Computed values

1. Ni2Ru2Mo (Fmm2): MACE-MPA-0 (machine-learned potential) volume 13.2 Å³/atom
2. TlAgSnFCl5 (Imm2): r²SCAN calculated band gap 2.21 eV